trigonal CSe2 (carbon diselenide) (space group P-3m1); LAK (remark: doubtful: it includes the strain energy of another functional's geometry); energy relative to the Pnma phase 1049 meV/atom